Computed values

formula & system & theory & remark & dissociation energy at 0 K [eV] \\
\hline
the gas-phase dissociation SiHBr⁺ → SiBr + H⁺ & - & ωB97M-V//ωB97X-D3(BJ) & not checked against measurements & 7.56 \\
gas-phase dissociation EtSH⁻ (in loosely held pieces) → CH3CH2S⁻ + H & parent molecule: ethanethiol & ωB97M-V//ωB97X-D3(BJ) & not checked against measurements; the ion is at best metastable & 1.11 \\
gas-phase dissociation InH2(OMe)⁻ → InH(OMe) + H⁻ & - & ωB97M-V//ωB97X-D3(BJ) & not checked against measurements & 2.90 \\
gas-phase dissociation Mo(NtBu)Br⁻ → MoBr⁻ + NtBu & - & ωB97M-V//ωB97X-D3(BJ) & not checked against measurements & 4.61 \\
gas-phase dissociation SnCl2(OiPr)⁺ → SnCl2 + OiPr⁺ (rearranged) & - & ωB97M-V//ωB97X-D3(BJ) & not checked against measurements; the ion is at best metastable & -1.14 \\
gas-phase dissociation C2F5I⁻ → CF2ICF2⁻ (as loosely held pieces) + F & parent molecule: pentafluoroiodoethane & ωB97M-V//ωB97X-D3(BJ) & not checked against measurements & 3.48 \\
gas-phase dissociation ZrMeF3⁻ → ZrF3 + CH3⁻ & - & ωB97M-V//ωB97X-D3(BJ) & not checked against measurements & 3.46 \\
the gas-phase dissociation HfCl4(AsH3)⁺ → HfCl3(AsH3) + Cl⁺ & - & ωB97M-V//ωB97X-D3(BJ) & not checked against measurements & 8.55 \\